Simulation summary

When CoNi3Ge2 (P-1) is calculated with DFT-r2SCAN, the formation enthalpy is -0.14 eV/atom.
When Ti2Ni4Zn3 (C2/m) is calculated with DFT-r2SCAN, the formation enthalpy is -0.35 eV/atom.
We ran DFT-r2SCAN on MgZr<sub>5</sub> (P-62m) and found that its formation enthalpy is 0.05 eV/atom.
We ran DFT-r2SCAN on LaB2C (Pbam) and found that its formation enthalpy is -0.47 eV/atom.
When Zr<sub>4</sub>Rh (Cc) is calculated with DFT-r2SCAN, the formation enthalpy is -0.26 eV/atom.
When PbMgF<sub>4</sub> (Cmc2<sub>1</sub>) is calculated with DFT-r2SCAN, the formation enthalpy is -3.19 eV/atom.
When C6H14O6 (P21) is calculated with r2SCAN+rVV10, the formation enthalpy is -0.58 eV/atom.
We ran DFT-r2SCAN on HfZr<sub>3</sub>Sn<sub>2</sub>N<sub>2</sub> (P3m1) and found that its formation enthalpy is -1.19 eV/atom.
We ran DFT-r2SCAN on ScMgZnAl (Pmmm) and found that its formation enthalpy is -0.30 eV/atom.
In experiments on Fe3C (Pnma), the formation enthalpy is 25.1 kJ/mol (298 K). We ran DFT-r2SCAN on Fe3C (P6322) and found that its formation enthalpy is 0.15 eV/atom.
We ran r2SCAN+U on Rb<sub>4</sub>PbNp<sub>3</sub>O<sub>12</sub> (Im-3m) and found that its formation enthalpy is -2.61 eV/atom.
We ran DFT-r2SCAN on MnAu<sub>6</sub>Zn<sub>5</sub> (P2/m) and found that its formation enthalpy is -0.24 eV/atom.
We ran DFT-r2SCAN on BaPd<sub>3</sub>Sb<sub>2</sub> (C2/m) and found that its formation enthalpy is -0.73 eV/atom.
We ran DFT-r2SCAN on BaHfRuO<sub>6</sub> (P312) and found that its formation enthalpy is -2.37 eV/atom.
When ZnIn<sub>5</sub>S<sub>8</sub> (F-43m) is calculated with DFT-r2SCAN, the formation enthalpy is -0.74 eV/atom.
We ran DFT-r2SCAN on TaV<sub>3</sub>W<sub>4</sub> (Pmmm) and found that its formation enthalpy is -0.06 eV/atom.